Computed values

When the gas-phase electron-impact dissociative ionization e + CrO2 → CrO⁺ + O + 2e is calculated with r2SCAN-D4//ωB97X-D3(BJ) (remark: not checked against measurements), the thermochemical onset at 0 K is 13.86 eV.
When O-site F in amorphous In-Zn mixed oxide ([In]:[Zn] = 1:5) (charge -1, as a fluoride ion, with two electrons trapped near it, with F bonded to Zn at 2.03 Å, Zn at 2.13 Å, Zn at 2.29 Å) is calculated with DFT (r2SCAN) (remark: a learned potential made the glass; the ion has left its site, so it's more like an interstitial near a neutral vacancy; in a larger cell the conduction band may take its electrons), the highest harmonic vibrational frequency of the defect atoms (host fixed) is 314 1/cm and the q_Bader of that F is -0.81 e.
When the reaction OH* → H* + O* on Al/Ni-terminated NiAl(110) is calculated with rev-vdW-DF2 (remark: not checked against measurements), the reaction energy at infinite separation of the adsorbed species is -0.37 eV.
When one impact of a neutral 35 eV Ar atom on rearranged form of amorphous SiO2 with F (incident along the normal, aimed at a point 0.1 Å from the middle of the widest gap between the top atoms, on a line that passes 1.84 Å from F 0.5 Å below the top and 1.56 Å from O 1.2 Å below the top, slab at 0 K, at the moment of the greatest force on the projectile) is calculated with r2SCAN molecular dynamics (remark: one trajectory, not a mean; a learned potential made the glass), the force F exerted on the projectile is 26.0 eV/Å, the rNN(projectile–O) is 1.63 Å and the projectile depth d below the host's uppermost atom (d < 0 above it) is 3.02 Å.
We ran PBEsol at r2SCAN's lattice on a Hf_{Al}-H_{i} pair in alpha-Al2O3 (charge -2, C1 symmetry, local vibrational mode: the highest of 3, an asymmetric Al-H-Hf stretch) and found that its harmonic frequency is 1782 1/cm.
When an F atom (bonded to Ti; F-Ti 1.77 Å) of intact adsorbed TiF4 on clean Si-Co-Si trilayer-terminated CoSi2(111) (at a coverage of 0.91/nm²) is calculated with PBEsol ΔSCF on r2SCAN+rVV10 geometries (remark: not checked against measurements), the F 1s XPS chemical shift referenced to F bonded to Ti in the free TiF4 molecule after addition of the adsorbate-free surface's work function is -3.55 eV.
When a C atom (bonded to 3 H and C) of intact adsorbed EtOH on clean (111) surface of copper (at a coverage of 1.14/nm²) is calculated with r2SCAN on r2SCAN+rVV10 geometries (remark: the hole is probably overscreened in this small cell), the Bader charge on C in the core-hole state, including the charge of the hole is -1.11 e and the adsorbate Bader electron gain in the core-hole state (overstates charge transfer) is 0.33.
We ran scalar-relativistic r2SCAN on an isolated system of one neutral beryllium atom and one neutral tin atom (lowest electronic state found, classical scattering, repulsive part of the potential, vs. center-of-mass energy) (remark: not checked against measurements) and found that its σMT(E = 100 eV) is 2.48 Å², its σMT(E = 300 eV) is 1.35 Å², its σMT(E = 1000 eV) is 0.591 Å² and its σMT(E = 3000 eV) is 0.245 Å².
When the reaction SiCl2(g) + Cl* → SiCl3* (insertion in a surface bond) at a surface Si atom on Si(111) surface with Cl termination (1.15 nm² simulation cell) is calculated with transition-state theory on r2SCAN+rVV10 (remark: not checked against measurements), the log10 of the reaction rate per free site in s⁻¹ from the gas at 1 Torr and 400 °C is -4.5, the log10 of the reaction rate per free site in s⁻¹ from the gas at 1 Torr and 600 °C is -3.3, the log10 of the reaction rate per free site in s⁻¹ from the gas at 1 Torr and 800 °C is -2.4, the log10 of the reaction rate per free site in s⁻¹ from the gas at 1 Torr and 1000 °C is -1.8, the log k (base 10, s⁻¹) referenced to the adsorbed state, T = 400 °C is 4.2 and the log k (base 10, s⁻¹) referenced to the adsorbed state, T = 600 °C is 5.7.
When a polar o-phase (Pca21) Hf0.5Zr0.5O2 (011) film with 8 layers of metal ions and vacuum on both sides (c is the polar axis, cation planes alternate between Hf and Zr, per 1×2 cell of 75 Å²: 3 × F⁻ addition on the positive surface, 3 × O-to-F exchange on the negative surface) is calculated with LDA on r2SCAN+rVV10 geometries (remark: not checked against measurements), the parent bulk phase energy with the monoclinic (P21/c) bulk set to zero is 43.3 meV per cation and the vacuum-level shift on going from the negatively to the positively polarised face is -0.03 eV.
We ran PBE0-D3(BJ) on r2SCAN+rVV10 geometries on the reaction Si-N + H2O → Si-OH + H-N of one molecule with one Si-N bond in Si4O5N2 glass (one representative 1.73 Å bond, attacked Si coordinated by 2 O and 2 N, leaving N by 3 Si at 131° and 131° to that bond) (remark: a learned potential made the glass; the attacked bond doesn't fully break) and found that its calculated HOMO–LUMO gap of the product cell at Γ is 5.95 eV.
We ran dielectric-dependent range-separated hybrid r2SCAN on interstitial Al inside the layer in free-standing monolayer 2H-WSe2 and found that its favoured charge state q for EF in the middle of the gap is 0.00 e, its highest thermodynamically stable charge state is 1 e and its most negative stable charge state is -1 e.